Simulation summary

| crystal | symmetry | method | calculated smallest direct gap [eV] | calculated band-gap energy (incl. SOC) [eV] |
|---|---|---|---|---|
| Rb3La3NpO8 | R-3m | r²SCAN+U | 2.25 | 2.00 |